Calculated properties

crystal  space group  case  theory  remark  result
adsorbate-free Ru(0001)  -  C atom (in C12H10Mo; bonded to H, 2 C and Mo; one of 7 alike) of reacted Mo(C6H6)2 (split into C12H10Mo (on Ru) and 2 × H (on Ru)), areal coverage of 0.99 per square nanometer  r²SCAN ΔSCF on r²SCAN+rVV10 geometries  not checked against measurements; other products may be lower  core-level C 1s binding-energy shift (relative to C bonded to H, 2 C and Mo in gaseous Mo(C6H6)2, after adding the adsorbate-free surface's work function) -0.22 eV; initial-state part of the C 1s shift (relative to C bonded to H, 2 C and Mo in gaseous Mo(C6H6)2, after adding the adsorbate-free surface's work function) 1.87 eV; final-state (screening) part of the C 1s shift (relative to C bonded to H, 2 C and Mo in gaseous Mo(C6H6)2, after adding the adsorbate-free surface's work function) -2.09 eV
IrSi  Pnma  at stoichiometry  r²SCAN + transition-state theory with r²SCAN vibrations  this method missed its lab check on diffusion in compounds; the perfect crystal would probably distort at 0 K; a lower path may exist; the crystal distorts easily, so it may depend on the cell; may not be converged with the cell's size  activation energy for net-transport (not tracer) diffusion of Si along the a axis at 300 °C 3.42 eV; log10 of the mass-transport (non-tracer) diffusion coefficient of Si along the a axis in cm²/s at 100 °C -50.5; log10 of the mass-transport (non-tracer) diffusion coefficient of Si along the a axis in cm²/s at 300 °C -34.3; log10 of the mass-transport (non-tracer) diffusion coefficient of Si along the a axis in cm²/s at 400 °C -29.9; pre-exponential term D0 of Si diffusion along [100] (net transport, not tracer) 6e-05 cm²/s; activation volume for net-transport (non-tracer) diffusion of Si along the a axis 1.04 atomic volumes
β-Si₃N₄  -  As_N, charge -1, spin 1/2, on the N site with 3 Si at a mean 1.74 Å, about C1 symmetry, nucleus: N with 3 Si at 1.71 to 1.76 Å, 1.76 Å from the atom with the most spin  HSE06 hybrid DFT  this charge is never the stable one  principal component of A(¹⁴N) with the smallest absolute value 77.5 MHz; principal component of A(¹⁴N) with the second-largest magnitude 77.9 MHz; principal ¹⁴N hyperfine coupling constant of largest magnitude 88.5 MHz; core contribution to A_iso(¹⁴N) -1.93 MHz
clean molybdenum (110) surface  -  H2O adsorbed on a full inhibitor layer of butylphosphonic acid (bound by BuPO3H2 → PC4H10O3* + ½ H2; 5.9 per nm²), A = 1.54 nm² per cell  RPBE//r²SCAN+rVV10  r2SCAN+rVV10 missed its lab check on layers' densities and losses; includes a rearrangement of the surface  molecular adsorption energy, E(surface + molecule) − E(surface) − E(molecule) 0.13 eV
CuAu-I Ga₀.₅Al₀.₅As  -  Pᵢ, atomically ordered alloy, each species in equilibrium with its pure elemental phase  HSE06 hybrid DFT  a lower state may be missing; not checked against measurements  energy of defect formation with the Fermi level at the gap centre 3.05 eV; thermodynamically stable charge state at EF = E_VBM + Eg/2 -1 e; defect formation energy at the valence band maximum (q = +1) 2.29 eV; defect formation energy at the valence band maximum (q = -1) 3.98 eV
two-Al-backed O dangling-bond trap near the amorphous Al₂O₃/single-layer MoS₂ interface  -  z = 1.7 Å into amorphous Al₂O₃, with z = 0 at interface 1  TASK  one site in one model; shallow levels aren't counted  lowest-energy charge state throughout the monolayer MoS₂ gap -1 e
gas-phase dissociation SiH3(NHtBu)⁺ → SiH3 + NHtBu⁺ (rearranged)  -  -  ωB97M-V//ωB97X-D3(BJ)  not checked against measurements  E_diss at 0 K 0.73 eV
Ce-doped polar orthorhombic Hf₀.₅Zr₀.₅O₂ (Pca2₁) with Ce on 6.25% of cation sites  -  (111) film, -2% biaxial strain, Hf₁₅Zr₁₅Ce₂O₆₄ SQS cell, homogeneous polarization switching with polar and spacer layers interchanged  HSE06 on r²SCAN+rVV10 geometries  not checked against measurements  ΔEsw (switching barrier) 28.4 meV per formula unit
ion-pair production in the gas phase (e + HNiPr₂ → CH₃CHNHCH(CH₃)₂⁺ + CH₃⁻ + e)  -  parent molecule: diisopropylamine  ωB97M-V//ωB97X-D3(BJ)  not checked against measurements  thermochemical onset at 0 K 8.45 eV
InGaZnO₄  P2/m  Co_Ga, Ga and Zn ordered in rows, charge +1, spin 3/2, about Cs symmetry, nucleus: O with 1 Ga at 1.93 Å, 1 Co at 1.96 Å and 2 Zn at 2.03 Å, 1.96 Å from the atom with the most spin  HSE06 hybrid DFT  the ground state is unsure  smallest-magnitude principal value of the ¹⁷O hyperfine tensor -4.95 MHz; ¹⁷O HFC principal value Aii (second largest in magnitude) 5.64 MHz; largest-magnitude principal value of the ¹⁷O hyperfine tensor -6.07 MHz; core correction A1c to the ¹⁷O Fermi-contact hyperfine coupling -3.55 MHz
bare W(110)  -  surface W atom (bonded to H and 10 W, and to C of the adsorbate; level with the adsorbate-free surface's top heavy atom; one of 3 alike) beside intact adsorbed (2,4-dimethylpentadienyl)(ethylcyclopentadienyl)ruthenium, coverage 0.88 per nm²  r²SCAN ΔSCF on r²SCAN+rVV10 geometries  its lab check passed, but had no case like this; partly dissociated, with a bond stretched by over 18%  BE(W 4f7/2) relative to the Fermi edge with single-line experimental calibration 31.23 eV; ΔBE(W 4f7/2) vs. the substrate peak -0.16 eV; initial-state component of the W 4f7/2 binding energy shift with respect to the substrate line -0.03 eV; final-state component of the W 4f7/2 CLS (referenced to the substrate line) -0.13 eV
gas-phase DEA reaction SiF(SH) + e⁻ → Si(SH) + F⁻  -  -  ωB97M-V//ωB97X-D3(BJ)  not checked against measurements  thermochemical onset at 0 K 2.87 eV